Computed values

anti-K2NiF4-type Sr$_4$Sb$_2$O(100) slab, film thickness 7.4 Å / PBE+D4 (remark: doubtful: it includes the strain energy of another functional's geometry) / surface energy 0.86 J/m²
Mg2SnSiN4 (space group I-4), (100) surface, 9.4 Å film / r2SCAN+D3(BJ) (remark: doubtful: it includes the strain energy of another functional's geometry) / surface energy 3.33 J/m²
silver chloride(10$\bar{1}$0) slab (space group P6$_3$mc), film thickness 3.6 Å / DFT (PBEsol) / surface energy 0.12 J/m²
Ti$_2$HfN$_3$(10$\bar{1}$0) slab (space group P$\bar{3}$m1), film thickness 5.3 Å / MACE-MPA-0 (machine-learned potential) / surface energy 2.60 J/m²
Rb$_2$ClI(110) slab (space group P4/mmm), film thickness 11.7 Å / PET-OMat-S+D3(BJ) (machine-learned potential) / surface energy 0.22 J/m²
WTaN$_2$(11$\bar{2}$0) slab (space group P$\bar{6}$m2), film thickness 7.2 Å / PET-OMAD-S (machine-learned potential) / surface energy 2.46 J/m²
TaVO5 (space group P21/m), (010) surface, 7.4 Å film / DFT (PBEsol) / surface energy 0.56 J/m²
Zr2N (space group P42/mnm), (100) surface, 13.4 Å film / DFT (PBEsol) / surface energy 2.64 J/m²
zinc-blende ZnO(110) slab, film thickness 9.8 Å / SevenNet-l3i5 (machine-learned potential) / surface energy 0.89 J/m²
bismuth oxytelluride(101) slab (space group I4/mmm), film thickness 11.5 Å / DFT (PBE) / surface energy 0.39 J/m²
Sn$_2$ZnNi(10$\bar{1}$0) slab (space group P$\bar{3}$m1), film thickness 14.4 Å / DFT (PBEsol) / surface energy 0.96 J/m²
CuPt-ordered In$_2$AsSb(11$\bar{2}$0) slab, film thickness 4.4 Å / PET-MAD-S 1.6 (machine-learned potential) / surface energy 0.42 J/m²
Ti$_2$ZrN$_3$(10$\bar{1}$0) slab (space group P$\bar{3}$m1), film thickness 8.0 Å / DFT (PBEsol) / surface energy 2.93 J/m²
AlGaAu(11$\bar{2}$0) slab (space group R$\bar{3}$m), film thickness 6.4 Å / DFT (PBEsol) / surface energy 1.10 J/m²
BaAg2S2 (space group P-3m1), (11-20) surface, 6.6 Å film / SevenNet-0 (machine-learned potential) / surface energy 0.39 J/m²
Al$_3$As$_2$Sb(11$\bar{2}$0) slab (space group P3m1), film thickness 6.2 Å / r2SCAN+rVV10 (remark: doubtful: it includes the strain energy of another functional's geometry) / surface energy 0.88 J/m²
Ni$_2$BaAs$_2$(001) slab (space group C2/m), film thickness 11.7 Å / DFT (PBE) / surface energy 0.61 J/m²
InY$_4$N$_5$(010) slab (space group Immm), film thickness 7.3 Å / PET-OMat-S (machine-learned potential) / surface energy 0.91 J/m²
Ni$_6$Co(100) slab (space group C2/m), film thickness 5.0 Å / MEAM (force field) / surface energy 1.89 J/m²
Al$_3$Lu(0001) slab (space group P6$_3$/mmc), film thickness 9.2 Å / PET-OMat-S (machine-learned potential) / surface energy 1.01 J/m²
RhAuPb4 (space group I422), (100) surface, 7.0 Å film / DFT (PBE) (remark: doubtful: it includes the strain energy of another functional's geometry) / surface energy 0.49 J/m²
HfOTe(11$\bar{2}$0) slab (space group P3m1), film thickness 3.5 Å / DFT (r2SCAN) (remark: doubtful: it includes the strain energy of another functional's geometry) / surface energy 0.22 J/m²
wurtzite gallium antimonide(11$\bar{2}$0) slab, film thickness 6.5 Å / DFT (PBE) (remark: doubtful: it includes the strain energy of another functional's geometry) / surface energy 0.42 J/m²
Ga$_3$P$_2$As(11$\bar{2}$0) slab (space group P3m1), film thickness 7.9 Å / vdW-DF-cx (remark: doubtful: it includes the strain energy of another functional's geometry) / surface energy 0.87 J/m²